CdMgZn₂Se₄ (space group P-42m, tetragonal) | PBE+D3(BJ) | hole effective mass mh* harmonically averaged over directions 0.272 m_0
Ge₃SiO₈ (space group R-3, rhombohedral), ε_biax = +2.4% in the (0001) plane | HSE06@PBE | computed band-gap energy 2.79 eV
SnGeSb₄Te₈ (space group C2/m, monoclinic), ε_biax = -1% in the (100) plane | rev-vdW-DF2 | E_strain 1.422 meV/atom | average in-plane normal stress (+ tensile, − compressive) -0.714 GPa
Sb2Te3 (space group C2/c) | PBEsol | unit-cell parameter a 10.98 angstrom | b-axis lattice constant 7.809 angstrom | c-axis length 7.596 angstrom | calculated density 6.699 g cm⁻³ | avg. NN distance rNN 2.894 angstrom | conventional unit-cell parameter β 107.6 degrees; vs measured: Sb2Te3 (rhombohedral, R-3m): density 6.52 g/cm³ (298 K)